Calculated properties

When the band of the antisymmetric C-H stretch of CH3 bonded to Si (6 modes per cell) at the reacting site before the step O-SiMe3* + BCl3 → O-BCl2* + SiMe3Cl (earlier: SiMe3(NMe2) binds at O-H and loses NMe2 as HNMe2) on α-cristobalite SiO2(101) with a single-silanol density of 4.9 nm⁻² (cell covering 1.6 square nanometres) is calculated with rev-vdW-DF2, the mean length of the stretching bonds is 1.103 Å.